compound	case	theory	isotropic ¹⁷O hyperfine coupling a [MHz]	axial ¹⁷O hyperfine coupling b (A∥ = a + 2b) [MHz]	quadrupole coupling eQVzz/h of ¹⁷O [MHz]	field-gradient asymmetry η	net spin on the atom (in its Voronoi cell) [electrons]	net s spin on the atom (in its PAW sphere) [electrons]
m-ZrO2	Ti incorporated on the Zr sublattice paired with Hf incorporated on the Zr sublattice, charge -2, spin 1, about C1 symmetry, nucleus: O with 3 Zr at 2.11 to 2.20 Å and 1 Ti at 2.26 Å, 2.26 Å from the atom with the most spin	HSE	2.02	-0.86	-0.61	0.56	0.037	-0.001